When WGeSi (space group Cmcm) is calculated with PBEsol, the calculated band gap is 0.0 eV.
We ran LDA on Zn4TeSSe2 (space group P3m1) (2 + 2 superlattice) and found that its hole effective mass m_h* harmonically averaged over directions is 0.255 mₑ.
When ZrTiGe (space group Cmcm) is calculated with r2SCAN, the DOS within ~0.4 eV of E_F is 1.101 states/eV per atom.
When a two-dimensional (2D) nanosheet of BiScSe2Te (two layers, turned 180°, Te over Sc) is calculated with r2SCAN (remark: doubtful), the ionization energy is 6.5 eV.